{"formula": "SiSb4Te7", "sg": "P-3m1", "case": "In substituting for Si, 1 in 4", "xc": "MACE-MPA-0 (machine-learned potential)", "remark": "doubtful: it includes the strain energy of another functional's geometry", "substitution energy [eV]": -0.98}
{"formula": "WRhPt14", "sg": "P4/mmm, no. 123", "case": "neutral rhodium on the platinum site (site 5 of 5), 32-site supercell", "xc": "GGA-PBEsol", "density of states within about 0.4 eV of the Fermi level [states/eV per atom]": 1.217}
{"formula": "Ti3Nb2Ru6Al", "sg": "Pmm2, no. 25", "case": "neutral titanium vacancy (next to 1 Al, 1 Nb, 8 Ru and 4 Ti), 24-site supercell", "xc": "LDA", "remark": "doubtful: the average over energy may be far from the value at the Fermi level itself, and can even change the other way", "density of states within about 0.4 eV of the Fermi level [states/eV per atom]": 0.393}
{"formula": "Fe3Co", "sg": "P4/nmm, no. 129", "xc": "HSE", "density of states within about 0.2 eV of the Fermi level [states/eV per atom]": 0.312, "spin polarisation near the Fermi level [%]": -32.24, "largest spin moment on one atom [μB]": 3.126}
{"formula": "Co2Ag", "sg": "P-3m1, no. 164", "case": "(10-10)-oriented surface, 6.8 Å thick film", "xc": "HSE", "remark": "doubtful: it includes the strain energy of another functional's geometry", "surface energy [J/m2]": 1.16}
{"formula": "MgCdS2", "sg": "R3m", "case": "(11-20) surface, 8.1 Å film", "xc": "HISS", "computed smallest direct gap [eV]": 3.755}
{"formula": "Rb2PbO3", "sg": "Pnma, no. 62", "case": "gallium dopant on a lead site, sublattice concentration 1/4", "xc": "r2SCAN+rVV10", "net spin moment of the cell [μB]": 1, "largest spin moment on one atom [μB]": 0.688}
{"formula": "Ga2Se5", "sg": "C2/m, no. 12", "case": "isolated sheet, layer count 2", "xc": "rev-vdW-DF2", "electron affinity [eV]": 4.24}
{"formula": "In5Al", "sg": "Cmmm, no. 65", "case": "neutral indium vacancy (site 1 of 3), 36-site supercell", "xc": "r²SCAN", "density of states within about 0.4 eV of the Fermi level [states/eV per atom]": 0.446}
{"formula": "cubic Laves phase UIr2", "xc": "r²SCAN", "density of states within about 0.4 eV of the Fermi level [states/eV per atom]": 1.198, "spin polarisation near the Fermi level [%]": 32.98, "largest spin moment on one atom [μB]": 1.924}
{"formula": "TiTa", "sg": "P4/mmm", "case": "neutral Ti-on-Ta antisite (8-fold site), 32-atom cell", "xc": "r²SCAN", "mean outward shift of the defect site's first shell of neighbours [Å]": 0.000, "largest shift of a host atom [Å]": 0.191}
{"formula": "RhPt3In", "sg": "Cmcm, no. 63", "case": "(001)-oriented surface, 3.9 Å thick film", "xc": "r2SCAN+D3(BJ)-ATM", "work function [eV]": 5.10}
{"formula": "ZrTiS2Se2", "sg": "P2/m, no. 10", "xc": "HSEsol", "computed band gap [eV]": 0.37}
{"formula": "HgInPSe", "sg": "R3m", "xc": "r2SCAN+D3(BJ)-ATM+SOC", "computed gap between filled and empty levels [eV]": 0.200}
{"formula": "PdNiTe", "sg": "Pnma, no. 62", "case": "(010)-oriented surface, 9.4 Å thick film", "xc": "HSE", "computed band gap [eV]": 0.00}
{"formula": "WIrRh2", "sg": "Amm2", "case": "Nb substituting for W (site 2 of 2), 1 in 8", "xc": "r²SCAN", "lattice constant a [Å]": 4.366, "lattice constant b [Å]": 5.490, "lattice constant c [Å]": 9.493, "mean distance from the doped site to its 12 nearest neighbours [Å]": 2.737, "change in volume per atom [%]": 0.335}
{"formula": "orthorhombic BeSiN2", "sg": "Pna21, no. 33", "case": "selenium dopant on a silicon site, sublattice concentration 1/8", "xc": "HSE", "computed widest gap near the Fermi level [eV]": 4.064, "computed gap between filled and empty levels [eV]": 4.064}
{"formula": "InSiS3", "case": "sheet", "xc": "HSE", "ionization energy [eV]": 6.67}
{"formula": "Sc5Ge2Te2", "sg": "Cmce, no. 64", "case": "neutral scandium vacancy (14-fold site), 36-atom supercell, elemental reference states", "xc": "HSE", "remark": "doubtful: it includes the strain energy of another functional's geometry", "formation energy [eV]": 1.34}
{"formula": "Hf2TiInC", "sg": "P4/mmm, no. 123", "xc": "GGA-PBEsol", "density of states within about 0.4 eV of the Fermi level [states/eV per atom]": 0.644}
{"formula": "Hf2Zn2Ga", "sg": "Cmmm, no. 65", "case": "(110)-oriented surface, 8.0 Å thick film", "xc": "rev-vdW-DF2", "remark": "doubtful: it includes the strain energy of another functional's geometry", "surface energy [J/m2]": 2.14}
{"formula": "Ba3Mg2Zn", "sg": "P4/mmm", "case": "(110) surface, 11.6 Å film", "xc": "r²SCAN", "work function [eV]": 2.43}
{"formula": "La2AuIn8", "sg": "P4/mmm, no. 123", "case": "barium dopant on a lanthanum site, sublattice concentration 1/8", "xc": "HSE", "density of states within about 0.4 eV of the Fermi level [states/eV per atom]": 0.369}
{"formula": "W2S2SeTe", "sg": "P3m1, no. 156", "case": "neutral sulfur vacancy (site 3 of 4), 36-site supercell", "xc": "PBEsol0", "net spin moment of the cell [μB]": 0.000, "largest spin moment on one atom [μB]": 0.000}
{"formula": "Ba3Au4Cu2", "sg": "C2/m, no. 12", "case": "(110)-oriented surface, 8.5 Å thick film", "xc": "SOGGA", "work function [eV]": 2.80}
{"formula": "Ta5Ru3", "sg": "P4/mmm, no. 123", "case": "(110)-oriented surface, 9.0 Å thick film", "xc": "GGA-PBEsol", "work function [eV]": 4.47}
{"formula": "TiN", "case": "nickel dopant on a titanium site, sublattice concentration 1/16", "xc": "r²SCAN", "lattice constant a [Å]": 4.229, "mean distance from the doped site to its 6 nearest neighbours [Å]": 2.123, "change in volume per atom [%]": -0.224}
{"formula": "FrSnAs", "sg": "P63mc, no. 186", "xc": "HSE", "computed smallest direct gap [eV]": 0.618, "hole mass (harmonic mean over directions) [m_e]": 0.219}
{"formula": "SrTl2O2", "sg": "R-3m, no. 166", "case": "indium dopant on a thallium site, sublattice concentration 1/14", "xc": "r2SCAN+D3(BJ)", "substitution energy [eV]": -0.11}
{"formula": "PbNbO3", "sg": "Pm-3m, no. 221", "case": "indium dopant on a lead site, with 25% indium", "xc": "HSE12s", "density of states within about 0.4 eV of the Fermi level [states/eV per atom]": 0.248}
{"formula": "InAl4PAs4", "sg": "R3m, no. 160", "xc": "DSH", "computed widest gap near the Fermi level [eV]": 1.631, "computed gap between filled and empty levels [eV]": 1.631}
{"formula": "V2Co2Zn", "sg": "P4/mbm, no. 127", "case": "neutral cobalt vacancy, 30-atom supercell, elemental reference states", "xc": "HSE", "remark": "doubtful: it includes the strain energy of another functional's geometry", "formation energy [eV]": 0.97}